Calculated properties

Formula; Space group; System; Theory; Density of states within about 0.4 eV of the Fermi level [states/eV per atom]
Ca3AuAl3Ge2; P31m; neutral Al vacancy (V_Al), 27-atom supercell; HSEsol; 0.212